Formula & Space group & Functional & Result \\
\hline
Br6CdCsIr & No. 149 & r2SCAN+rVV10 & field gradient Vzz (Cs) -7.06 ×10²¹ V/m²; field gradient's asymmetry (Cs) 0.00; quadrupole coupling size (Cs) 0.586 MHz; highest NQR line (Cs) 0.125 MHz; field gradient Vzz (Cd) 2.87 ×10²¹ V/m²; field gradient's asymmetry (Cd) 0.00 \\
Cu2Te2Tl & No. 139 & r2SCAN & field gradient Vzz (Te) -7.00 ×10²¹ V/m²; field gradient's asymmetry (Te) 0.00 \\
InMg4Sn3 & No. 47 & r2SCAN & field gradient Vzz (In) -5.06 ×10²¹ V/m²; field gradient's asymmetry (In) 0.32; quadrupole coupling size (In) 94.4 MHz; highest NQR line (In) 15.6 MHz \\
Zn(NH3)CO3 & Pna21 & r2SCAN+rVV10 & field gradient Vzz (Zn) 4.22 ×10²¹ V/m²; field gradient's asymmetry (Zn) 0.84; quadrupole coupling size (Zn) 12.4 MHz; highest NQR line (Zn) 3.38 MHz; field gradient Vzz (C) 2.92 ×10²¹ V/m²; field gradient's asymmetry (C) 0.11 \\
Ac2O2Te & No. 139 & r2SCAN & field gradient Vzz (Te) 0.58 ×10²¹ V/m²; field gradient's asymmetry (Te) 0.00 \\
Sc2TiPd3 & Cmmm & r2SCAN & field gradient Vzz (Sc) -0.95 ×10²¹ V/m²; field gradient's asymmetry (Sc) 0.92; quadrupole coupling size (Sc) 5.07 MHz; highest NQR line (Sc) 0.988 MHz; field gradient Vzz (Ti) 1.59 ×10²¹ V/m²; field gradient's asymmetry (Ti) 0.18 \\
Al3NbZn3 & No. 166 & r2SCAN & field gradient Vzz (Nb) -1.18 ×10²¹ V/m²; field gradient's asymmetry (Nb) 0.00; quadrupole coupling size (Nb) 9.12 MHz; highest NQR line (Nb) 1.52 MHz; field gradient Vzz (Zn) -8.63 ×10²¹ V/m²; field gradient's asymmetry (Zn) 0.56 \\
perovskite CaCrO3 & - & r2SCAN+U & field gradient Vzz (Ca) 2.07 ×10²¹ V/m²; field gradient's asymmetry (Ca) 0.78; quadrupole coupling size (Ca) 2.04 MHz; highest NQR line (Ca) 0.409 MHz; field gradient Vzz (Cr) -6.34 ×10²¹ V/m²; field gradient's asymmetry (Cr) 0.45 \\
Pd3Pt4Ge & I4/mmm & r2SCAN & field gradient Vzz (Ge) -2.03 ×10²¹ V/m²; field gradient's asymmetry (Ge) 0.00; quadrupole coupling size (Ge) 9.61 MHz; highest NQR line (Ge) 1.60 MHz \\
HfZr2Pt & P4/mmm & r2SCAN & field gradient Vzz (Hf) 20.4 ×10²¹ V/m²; field gradient's asymmetry (Hf) 0.00; quadrupole coupling size (Hf) 1661 MHz; highest NQR line (Hf) 356 MHz; field gradient Vzz (Zr) 1.85 ×10²¹ V/m²; field gradient's asymmetry (Zr) 0.00 \\
GaSiTe3 & No. 162 & r2SCAN+rVV10 & field gradient Vzz (Te) 30.6 ×10²¹ V/m²; field gradient's asymmetry (Te) 0.25 \\
HfSnTi & No. 194 & r2SCAN & field gradient Vzz (Hf) -0.56 ×10²¹ V/m²; field gradient's asymmetry (Hf) 0.00; quadrupole coupling size (Hf) 45.6 MHz; highest NQR line (Hf) 9.76 MHz; field gradient Vzz (Ti) 5.58 ×10²¹ V/m²; field gradient's asymmetry (Ti) 0.00 \\